DFT results

r2SCAN run on Y2LiAsO6 [P21/c], neutral missing O atom, O-rich finished: defect formation enthalpy ΔHf = 4.58 eV
r2SCAN run on W10V2N13 [Pmm2], neutral missing N atom, N-rich finished: defect formation enthalpy ΔHf = 0.81 eV
r2SCAN+rVV10 run on AgY2LiTe4 [P3m1], neutral missing Te atom, Te-rich finished: defect formation enthalpy ΔHf = 2.00 eV
r2SCAN run on VMn4N5 [I-4], neutral missing N atom, N-rich finished: defect formation enthalpy ΔHf = 1.43 eV
r2SCAN run on VBeLiO4 [R3], neutral missing O atom, O-rich finished: defect formation enthalpy ΔHf = 5.60 eV
r2SCAN+U run on BaCo2As2O8 [R-3], neutral missing O atom, O-rich finished: defect formation enthalpy ΔHf = 2.43 eV